dipotassium ditelluride (KTe) (P6₃/mmc, #194), (112̄0)-oriented surface, t_film = 5.6 Å
functional: DFT (LDA)
ionization potential (IP): 3.45 eV